An interstitial Ag atom (Ag(i)) in ordered In0.125Al0.875N (Cm, #8) (an ordered alloy) was studied in HSE06, where its nearest-neighbor Ag-N distance (charge state +2) equals 2.05 Å, its nearest-neighbor Ag-N distance (charge state +1) equals 2.03 Å and its nearest-neighbor Ag-N distance (charge state -1) equals 2.12 Å. Al-site Ag (Ag(Al)) in wurtzite aluminum nitride was studied in HSE06, where its nearest-neighbor Ag-N distance (charge state +1) equals 2.12 Å, its off-center distance of the Ag dopant, charge state +1 equals 0.01 Å, its nearest-neighbor Ag-N distance (charge state 0) equals 2.12 Å, its off-center distance of the Ag dopant, charge state 0 equals 0.07 Å, its nearest-neighbor Ag-N distance (charge state -1) equals 2.14 Å and its off-center distance of the Ag dopant, charge state -1 equals 0.02 Å. Interstitial Ag in wurtzite GaN (P63mc) was studied in HSE06, where its nearest-neighbor Ag-N distance (charge state +1) equals 2.06 Å.